{"compound": "SnGeSTe(11-20)", "space_group": "R3m", "system": "4.2 Å film", "method": "r²SCAN", "ionization potential (IP) [eV]": 5.0}
{"compound": "Pb2SnTiO6(100)", "space_group": "I4/m", "system": "11.4 Å film", "method": "HSE06", "electron affinity (EA) [eV]": 3.6}
{"compound": "Ga4Te3Se", "space_group": "P3m1", "system": "S substituting for Se, 1 in 4", "method": "PBEsol+D4+SOC", "remark": "doubtful: it includes the strain energy of another functional's geometry", "substitution energy E_sub [eV]": -0.2}
{"compound": "WSSe", "space_group": "P-6m2", "system": "neutral W vacancy (next to 6 Se), 24-atom cell", "method": "r²SCAN", "remark": "doubtful: the moment doesn't fit the electron count, so bands are partly filled on this k-mesh", "net spin magnetization integrated over the cell [Bohr magnetons]": 0.752, "maximum local spin moment [Bohr magnetons]": 0.068}
{"compound": "E-phase TiNiSi", "system": "Sn replacing Si, 1 in 8", "method": "PBEsol", "average DOS within approximately ±0.4 eV of the Fermi level [states/eV per atom]": 0.570}
{"compound": "HfSSe", "space_group": "P3m1", "system": "Br replacing Se, 1 in 9", "method": "SevenNet-0+D3(BJ) (machine-learned potential)", "substitution energy E_sub [eV]": -0.6}
{"compound": "NaLiGe4N6", "space_group": "Cm", "method": "PBE", "remark": "doubtful: it includes the strain energy of another functional's geometry", "ΔH_mix relative to LiGe2N3 (Cmc21) and NaGe2N3 (Cmc21) [meV/atom]": 9.308}
{"compound": "NbSSe", "space_group": "R3m", "system": "2D sheet, 4 layers", "method": "PBE+D3(BJ)", "cleavage energy [J/m^2]": 0.6}
{"compound": "InGa2Al2N5", "space_group": "Cm", "system": "C substituting for N (site 5 of 5), 20% C", "method": "PBEsol", "a-axis length [angstrom]": 16.93, "unit-cell edge length b [angstrom]": 3.150, "lattice parameter c [angstrom]": 4.700, "⟨d⟩ from the doped site to its 4 NNs [angstrom]": 2.018, "relative change in volume per atom [%]": 2.756}
{"compound": "quartz (SiO2)", "space_group": "P3_221", "observed": "formation enthalpy = -910.7 kJ/mol, or -3.146 eV/atom (alpha quartz, single crystal, 298.15 K)", "method": "SevenNet-0 (machine-learned potential)", "enthalpy of formation [eV per atom]": -2.8}
{"compound": "MoN", "space_group": "P6_3/mmc", "observed": "MoN (phase not stated): formation enthalpy = -17 kcal/mol", "method": "PET-MAD-S 1.6 (machine-learned potential)", "enthalpy of formation [eV per atom]": -0.5}
{"compound": "hcp Tc(10-10)", "system": "9.4 Å film", "method": "PBE", "remark": "doubtful: it includes the strain energy of another functional's geometry", "γ_surf [J/m^2]": 2.5}